When an O atom (of a hydroxyl; neighbours Ga at 1.92 Å (which has 4 O), Zn at 1.96 Å (4 O), Zn at 2.39 Å (5 O); H at 0.974 Å; 0.97 Å from the defect) at interstitial H (charge +1; as a hydroxyl; nearest metals Zn at 2.3 Å, Ga at 2.4 Å, Zn at 2.8 Å, Zn at 2.9 Å and Zn at 3.1 Å) in InGaZnO4 in a low-density amorphous state at 5.53 g/cm³ is calculated with r²SCAN (remark: not checked against measurements; a learned potential made the glass; without the cell's charged background, about 0.2 eV higher per unit of positive charge; with the core hole its sign may differ), the initial-state O 1s binding-energy shift (relative to its element's mean in the defect-free film) is 1.12 eV and the initial-state O 1s binding-energy shift (relative to the same atom without the defect) is 1.48 eV.

When an O atom (bonded to 2 Ga and 2 Zn; 3.96 Å from the defect) at interstitial H (charge -1; as a hydroxyl; nearest metals Ga at 2.5 Å, Ga at 2.5 Å, Zn at 2.5 Å, Zn at 2.6 Å and Zn at 2.8 Å) in amorphous Ga-Zn oxide (Ga:Zn = 1:1) is calculated with r²SCAN (remark: not checked against measurements; a learned potential made the glass; metals trap two of the electrons, and in HSE06 such forms are almost never as stable as charge +1; without the cell's charged background, about 0.2 eV higher per unit of positive charge; with the core hole its sign may differ), the initial-state O 1s binding-energy shift (relative to its element's mean in the defect-free film) is 0.03 eV and the initial-state O 1s binding-energy shift (relative to the same atom without the defect) is 0.09 eV.

We ran r²SCAN on an O atom (bonded to 1 Ga and 2 Zn; 3.24 Å from the defect) at an O vacancy holding one H (charge +1; as H on metal; the missing O was bonded to 2 Ga and 2 Zn; nearest metals Ga at 1.7 Å, Zn at 2.5 Å, Zn at 2.7 Å, Zn at 3.4 Å and Ga at 3.6 Å) in amorphous Ga-Zn oxide (Ga:Zn = 1:2) (remark: not checked against measurements; a learned potential made the glass; includes a lasting rearrangement of the glass; without the cell's charged background, about 0.2 eV higher per unit of positive charge; with the core hole its sign may differ) and found that its initial-state O 1s binding-energy shift (relative to its element's mean in the defect-free film) is -0.41 eV and its initial-state O 1s binding-energy shift (relative to the same atom without the defect) is -0.30 eV.

We ran r²SCAN on an O atom (bonded to 3 In; to 4 In without the defect; 3.94 Å from the defect) at interstitial H (charge -1; as a hydroxyl; nearest metals In at 2.7 Å, In at 2.7 Å, Ga at 2.9 Å, In at 3.0 Å and In at 3.0 Å) in a-In-Ga-O (cation ratio In:Ga = 1:1) (remark: not checked against measurements; a learned potential made the glass; metals trap two of the electrons, and in HSE06 such forms are almost never as stable as charge +1; without the cell's charged background, about 0.2 eV higher per unit of positive charge; with the core hole its sign may differ) and found that its initial-state O 1s binding-energy shift (relative to its element's mean in the defect-free film) is -0.50 eV and its initial-state O 1s binding-energy shift (relative to the same atom without the defect) is -1.24 eV.

We ran r²SCAN on an O atom (bonded to 3 Ga; 3.82 Å from the defect) at an O vacancy holding one H (charge -1; as H on metal; the missing O was bonded to 4 Ga; nearest metals Ga at 1.2 Å, Ga at 1.5 Å, Ga at 3.2 Å, Ga at 3.4 Å and Ga at 3.4 Å) in amorphous Ga2O3 (remark: not checked against measurements; a learned potential made the glass; metals trap two of the electrons, and in HSE06 such forms are almost never as stable as charge +1; without the cell's charged background, about 0.2 eV higher per unit of positive charge; with the core hole its sign may differ) and found that its initial-state O 1s binding-energy shift (relative to its element's mean in the defect-free film) is 0.50 eV and its initial-state O 1s binding-energy shift (relative to the same atom without the defect) is -0.02 eV.

When an O atom (bonded to 3 In and 1 Zn; 3.10 Å from the defect) at an O vacancy (charge 0; the missing O was bonded to 2 In, 1 Ga and 1 Zn; nearest metals In at 1.4 Å, Ga at 1.7 Å, Zn at 2.5 Å, In at 2.5 Å and In at 3.7 Å) in amorphous InGaZnO_x (In/Ga/Zn molar ratio 3/1/1) is calculated with r²SCAN (remark: not checked against measurements; a learned potential made the glass; with the core hole its sign may differ), the initial-state O 1s binding-energy shift (relative to its element's mean in the defect-free film) is -0.05 eV and the initial-state O 1s binding-energy shift (relative to the same atom without the defect) is -0.07 eV.

We ran r²SCAN on an O atom (bonded to 1 In, 1 Ga and 2 Zn; 3.83 Å from the defect) at an O vacancy (charge +2; the missing O was bonded to 1 In, 2 Ga and 1 Zn; nearest metals Zn at 2.3 Å, In at 2.6 Å, Ga at 2.8 Å, Ga at 2.9 Å and Ga at 3.1 Å) in amorphous InGaZnO_x (In/Ga/Zn molar ratio 1/3/6) (remark: not checked against measurements; a learned potential made the glass; without the cell's charged background, about 0.2 eV higher per unit of positive charge; with the core hole its sign may differ) and found that its initial-state O 1s binding-energy shift (relative to its element's mean in the defect-free film) is 0.56 eV and its initial-state O 1s binding-energy shift (relative to the same atom without the defect) is 0.10 eV.

We ran r²SCAN on an O atom (of a hydroxyl; neighbours In at 2.12 Å (which has 5 O), In at 2.23 Å (6 O), In at 2.25 Å (6 O); H at 0.984 Å; 0.98 Å from the defect) at interstitial H (charge -1; as a hydroxyl; nearest metals In at 2.6 Å, In at 2.6 Å, In at 2.6 Å, In at 2.8 Å and In at 3.1 Å) in a-In-Ga-O (cation ratio In:Ga = 3:1) (remark: not checked against measurements; a learned potential made the glass; it may ionize in a larger cell; metals trap two of the electrons, and in HSE06 such forms are almost never as stable as charge +1; includes a lasting rearrangement of the glass; without the cell's charged background, about 0.2 eV higher per unit of positive charge; with the core hole its sign may differ) and found that its initial-state O 1s binding-energy shift (relative to its element's mean in the defect-free film) is 0.52 eV and its initial-state O 1s binding-energy shift (relative to the same atom without the defect) is 0.89 eV.

We ran r²SCAN on an O atom (bonded to 2 In and 1 Ga; 3.67 Å from the defect) at interstitial H (charge +1; as a hydroxyl; nearest metals Zn at 2.3 Å, Zn at 2.3 Å, Zn at 2.5 Å, In at 2.6 Å and In at 2.7 Å) in amorphous InGaZnO_x (In/Ga/Zn molar ratio 3/1/2) (remark: not checked against measurements; a learned potential made the glass; without the cell's charged background, about 0.2 eV higher per unit of positive charge; with the core hole its sign may differ) and found that its initial-state O 1s binding-energy shift (relative to its element's mean in the defect-free film) is 0.17 eV and its initial-state O 1s binding-energy shift (relative to the same atom without the defect) is 0.12 eV.

When an O atom (neighbours Ga at 1.81 Å (which has 4 O), Ga at 1.84 Å (4 O), Zn at 2.12 Å (5 O); 2.68 Å from the defect) at an O vacancy holding one H (charge +1; as H on metal; the missing O was bonded to 3 Ga; nearest metals Ga at 2.0 Å, Ga at 2.4 Å, Ga at 2.5 Å, Ga at 3.1 Å and Zn at 3.5 Å) in a-Ga-Zn-O (cation ratio Ga:Zn = 5:1) is calculated with r²SCAN (remark: not checked against measurements; a learned potential made the glass; without the cell's charged background, about 0.2 eV higher per unit of positive charge; with the core hole its sign may differ), the initial-state O 1s binding-energy shift (relative to its element's mean in the defect-free film) is -0.07 eV and the initial-state O 1s binding-energy shift (relative to the same atom without the defect) is -0.36 eV.

When an O atom (bonded to 3 Ga; 3.49 Å from the defect) at interstitial H (charge -1; as H on metal; nearest metals In at 1.8 Å, In at 2.0 Å, Ga at 2.8 Å, In at 3.1 Å and Zn at 3.2 Å) in amorphous In-Ga-Zn oxide (In:Ga:Zn = 2:2:1) is calculated with r²SCAN (remark: not checked against measurements; a learned potential made the glass; usually not the lowest form at this charge; without the cell's charged background, about 0.2 eV higher per unit of positive charge; with the core hole its sign may differ), the initial-state O 1s binding-energy shift (relative to its element's mean in the defect-free film) is 0.31 eV and the initial-state O 1s binding-energy shift (relative to the same atom without the defect) is -0.02 eV.

When an O atom (bonded to 2 In, 1 Ga and 1 Zn; 2.86 Å from the defect) at an O vacancy holding one H (charge +1; as H on metal; the missing O was bonded to 2 In and 1 Zn; nearest metals In at 1.9 Å, Zn at 2.3 Å, In at 2.6 Å, Ga at 2.9 Å and Ga at 3.3 Å) in amorphous In-Ga-Zn oxide (In:Ga:Zn = 3:2:1) is calculated with r²SCAN (remark: not checked against measurements; a learned potential made the glass; includes a lasting rearrangement of the glass; without the cell's charged background, about 0.2 eV higher per unit of positive charge; with the core hole its sign may differ), the initial-state O 1s binding-energy shift (relative to its element's mean in the defect-free film) is 1.06 eV and the initial-state O 1s binding-energy shift (relative to the same atom without the defect) is 0.09 eV.